| formula | space group | system | method | remark | result |
|---|---|---|---|---|---|
| the aqueous equilibrium C4H7NO4 ⇌ C4H6NO4⁻ + H⁺ | - | ligand, in any protonation state: iminodiacetate | DLPNO-CCSD(T)/CBS//B3LYP-D4 plus ωB97M-V/SMD solvation with no outer waters and a literature proton hydration energy | the same calculation in ωB97M-V/SMD missed its lab check; the method's mean absolute error on like measurements is 3.2 log units | pKa at 25 °C 4.0 |
| CHNH2 adsorbed on Si-terminated C49-TiSi2(021) (axes a < c < b) | - | - | r²SCAN+rVV10//rev-vdW-DF2 | the same calculation in rev-vdW-DF2 missed its lab check | formation energy (against CH4(g), NH3(g) and H2(g)) 1.00 eV |
| hydroxylated wurtzite ZnO(0001) (5.6 bridging OH/nm²) | - | W atom (in F5W; bonded to 5 F, and to 2 O of the surface) of the adsorbed product of the step O-H* + WF6 → O-WF5* + HF, coverage 0.92 × 10¹⁴ cm⁻² | r²SCAN on r²SCAN+rVV10 geometries | the slab has an unscreened polarization field; the product may have lower forms | Bader charge of W (ground state) 3.28 e |
| In_Ni defect 0.3 Å beneath the Ni/Si-terminated (111) surface of NiSi | - | b < a < c setting, In relaxes off-site | rev-vdW-DF2 | this method missed its lab check on pure metals; metastable, as the impurity lies lower away from the site | substitution energy (In taken from gaseous InH3 minus 3/2 H2, Ni returned to ferromagnetic solid Ni) -1.21 eV |
| organosilicate glass (SiCOH) with one methyl group to each Si (modelled as Si22C22O33H66) | - | one CO molecule, at one cell's lowest site, centred 2.7 Å from the nearest atom of the undisturbed glass, closest contact O to H 2.52 Å, at rest | r²SCAN+rVV10 | the glass is a bond-switching model | harmonic wavenumber of the guest with the glass held still (highest mode) 2180 cm-1; harmonic wavenumber of the guest with the glass held still (2nd highest mode) 150 cm-1; harmonic wavenumber of the guest with the glass held still (3rd highest mode) 130 cm-1; harmonic wavenumber of the guest with the glass held still (4th highest mode) 90 cm-1; harmonic wavenumber of the guest with the glass held still (5th highest mode) 80 cm-1; harmonic wavenumber of the guest with the glass held still (6th highest mode) 60 cm-1 |
| theta-alumina | C2/m | vacant Al site, charge 0, spin 3/2, on the Al site with 4 O at a mean 1.77 Å, about C2 symmetry, nucleus: Al with 6 O at 1.82 to 1.95 Å, part of the defect, 3.58 Å from the atom with the most spin | HSE06 | the ground state is unsure | quadrupole coupling eQVzz/h of ²⁷Al 6.21 MHz; field-gradient asymmetry η 0.53; net spin on the atom (in its Voronoi cell) -0.009 electrons; net s spin on the atom (in its PAW sphere) -0.003 electrons; net p spin on the atom (in its PAW sphere) -0.005 electrons; net d spin on the atom (in its PAW sphere) -0.002 electrons |
| the gas-phase dissociative electron attachment e⁻ + InF2(OH) → InF(OH)⁻ + F | - | - | ωB97M-V//ωB97X-D3(BJ) | not checked against measurements | thermochemical threshold energy at 0 K 1.66 eV |
| amorphous InGaZnO4 | - | O atom (bonded to 4 In; 3.07 Å from the defect) at an O vacancy (charge 0; the missing O was bonded to 1 In, 1 Ga and 2 Zn; nearest metals In at 1.7 Å, Ga at 1.7 Å, Zn at 2.4 Å, Zn at 2.8 Å and In at 3.6 Å) | HSE06 on r²SCAN geometries | such values missed their lab check; a learned potential made the glass | quadrupole coupling C_Q of ¹⁷O -2.30 MHz |
| gaseous In(O2CH)⁺ | - | doublet, cation of: (formato)indium | ωB97X-D3(BJ) | - | zero-point energy 0.630 eV; lowest harmonic wavenumber 302 cm-1; highest harmonic wavenumber 3125 cm-1 |
| TiAl (titanium aluminide) | P4/mmm | interstitial O, O absorbed from O2 gas into its preferred site, coordinated to 1 Al and 4 Ti | r²SCAN | not checked against measurements; run without spin, though r2SCAN would give the crystal moments | solution energy (without zero-point energy) -3.66 eV; solution energy (with zero-point energy) -3.63 eV |
| dissociation of adsorbed SiHCl2 into SiHCl* and Cl* on Si-terminated TaSi2(10-12) | - | - | r²SCAN+rVV10//rev-vdW-DF2 | not checked against measurements | reaction energy (each species adsorbed separately) -0.60 eV |
| bulk Pt | Fm-3m | etch reaction Pt(s) + 2 HCl(g) + 2 NH3(g) → PtCl2(NH3)2(g) + H2(g) | r²SCAN+rVV10 | - | overall reaction energy per atom removed -0.77 eV |
| reactant-side complex (gas-phase ligand exchange, Ti(CH3)Cl3 + BH3 → TiH(CH3)Cl2 + BH2Cl) | - | singlet spin state | r²SCAN-D4//ωB97X-D3(BJ) | not checked against measurements | enthalpy at 298 K relative to the separated reactants -151.8 kJ/mol |
| zinc-blende GaAs | F-43m | interstitial H, in its lowest form at each charge | HSE06 | - | change in formation energy at a hydrostatic volume change of -1.5% (charge -1, Fermi level at the valence band top) 19 meV; change in formation energy at a hydrostatic volume change of +1.5% (charge -1, Fermi level at the valence band top) -22 meV; change in formation energy at -2% biaxial strain in the (001) plane in the most favourable orientation (charge -1, Fermi level at the valence band top) -53 meV; change in formation energy at +2% biaxial strain in the (001) plane in the most favourable orientation (charge -1, Fermi level at the valence band top) -172 meV; change in formation energy at -1% strain under uniaxial stress along [110] in the most favourable orientation (charge -1, Fermi level at the valence band top) -57 meV; change in formation energy at +1% strain under uniaxial stress along [110] in the most favourable orientation (charge -1, Fermi level at the valence band top) -46 meV |
| RuAl (ruthenium aluminide) | Pm-3m | step (edge ∥ [011]) on the (100) surface (Al termination), unreconstructed, one layer high, from the vicinal (3 -1 1) surface with terraces 6.3 Å wide, second lowest-energy edge termination in PBEsol at midway chemical potentials, whose least coordinated atom is Al with 4 neighbours, with 1 more Al atom per period than the crystal and its terraces would have, for the Ru atom with 11 neighbours within 3.09 Å | PBEsol | - | outward displacement from the bulk site (normal to the vicinal surface) 0.05 Å; mean change in its bond lengths from the bulk -1.1 %; centre of its occupied d states (relative to the Fermi level) -2.63 eV |
| gaseous RuO2I2⁻ | - | doublet, anion of: diiododioxoruthenium | ωB97X-D3(BJ) | - | Ru-O distance (center to ligand) 1.695 Å; Ru-I distance (center to ligand) 2.572 Å; I-Ru-I angle 94 degrees; smallest I-Ru-O angle 109 degrees; largest I-Ru-O angle 110 degrees; O-Ru-O angle 121 degrees |
| Ce-doped monoclinic ZrO2 (P21/c) with 6.25% of cation sites substituted | - | on a (111) polar-phase template at -3% epitaxial strain, in its own energetically favored orientation, one Zr30Ce2O64 quasirandom configuration | r²SCAN+rVV10 | - | mean Born effective charge of Ce 5.59 e; mean Born effective charge of Zr 5.36 e; mean Born effective charge of O -2.69 e |
| β-gallium oxide | - | F replacing O adjacent to a vacant Ga site, charge 0, spin 1, on the Ga site with 4 O at a mean 1.84 Å and the O site with 3 Ga at a mean 1.91 Å, about C1 symmetry, nucleus: O with 3 Ga at 1.87 to 2.01 Å, 3.18 Å from the atom with the most spin | DD-PBE0 on HSE06 geometries | - | isotropic ¹⁷O hyperfine coupling a -28.2 MHz; axial ¹⁷O hyperfine coupling b (A∥ = a + 2b) -40.7 MHz; net spin on the atom (in its Voronoi cell) 0.502 electrons |
| rock salt GaN with Sc on 58.3% of the cation sites | - | stress-free, one quasi-random Sc28Ga20N48 cell | r²SCAN | - | lattice constant a 4.394 Å |
| perovskite-phase CaTiO3 with Y occupying 2 of the Ca sites and Al occupying 2 of the Ti sites in 8 formula units | - | disorder modeled by one quasirandom supercell at zero stress | PBEsol | not checked against measurements; the perovskite cell's tilts and polarity may come from its cation order | energy relative to 0.75 perovskite CaTiO3 + 0.25 perovskite YAlO3 37.5 meV per formula unit |
| the Σ17 (223) twin boundary in B20 CoSi | - | - | r²SCAN | r2SCAN probably overstates its magnetism; a lower structure may exist | radius of the largest interstitial hole, to the nearest nucleus 2.10 Å |
| gas-phase reaction TeH(NHtBu) → Te + tBuNH2 | - | - | r²SCAN-D4//PBE0-D3(BJ) | not checked against measurements; spin-orbit coupling is treated only roughly | reaction enthalpy at 298 K 52.3 kJ/mol |
| rearranged form of fluorinated rutile TiO2(110), with terminal F and bridging F, after replacing 3.5 O per nm² by 2 F each | - | 1.15 nm² surface cell | r²SCAN+rVV10 | a rebuilt layer, which a real surface needn't reach; sensitive to the slab's thickness | mean Bader charge before the modification (lifted surface Ti bonded to 4 F of the added atoms) 2.40 e; mean Bader charge after the modification (lifted surface Ti bonded to 4 F of the added atoms) 2.49 e |
| methylated a-SiO2 representing SiOCH, with surface densities of 2.8 nm⁻² for Si-CH3 and 1.4 nm⁻² for OH | - | reaction O-H* + MoCp2H2 → O-MoH2(C5H5)* + CpH (MoCp2H2 = bis(cyclopentadienyl)dihydridomolybdenum), 1.45 nm² supercell | r²SCAN+rVV10 | one patch of a glass that a learned potential made; the slab may have a lower form | Bader charge of the reacting O atom at the transition state -1.58 e; Bader charge of the reacting H atom at the transition state 0.19 e; Bader charge of the reacting Mo atom at the transition state 1.48 e |